Simulation summary

CuNbO3 (space group R-3, #148) was studied in PBE (remark: doubtful: it includes the strain energy of another functional's geometry), where its formation energy per atom equals -1.88 eV per atom.
Mo3VS8 (space group Imm2, #44) was studied in PBE+D3(BJ), where its formation energy per atom equals -1.00 eV per atom.
Within LDA, baddeleyite-type NbNO (space group P21/c) (remark: doubtful: it includes the strain energy of another functional's geometry) is found to have a formation energy per atom of -2.17 eV per atom.
Within PBE, InScSe3 (space group P63/mmc) (remark: doubtful: it includes the strain energy of another functional's geometry) is found to have a formation energy per atom of -0.96 eV per atom.